Computed values

amorphous InGaZnO4 (cooled at 270 K/ps), nearest metal to an H on metal at interstitial H (charge -1) / HSE06 ΔSCF on r²SCAN geometries (remark: not checked against measurements; a learned potential made the glass; without the cell's charged background, about 0.2 eV higher per unit of positive charge; some sites include a lasting rearrangement of the glass; most sites probably have a lower form) / minimum In 3d core-level shift (CLS) across 6 In sites, referenced to the mean In binding energy in the defect-free film -0.71 eV / shift in In 3d core-electron binding energy (ΔCEBE) from the In average of the film without defects, maximum of 6 indium sites 0.21 eV